DFT results

C10H22N4O10 [C2, #5] by r²SCAN+rVV10 → band-gap shift per unit pressure -14.4 meV/GPa, calculated slope of E_g versus the natural logarithm of volume 0.43 eV, calculated rate of change of the minimum vertical gap with the natural logarithm of volume 0.21 eV, bulk modulus −V(∂P/∂V) 29.9 GPa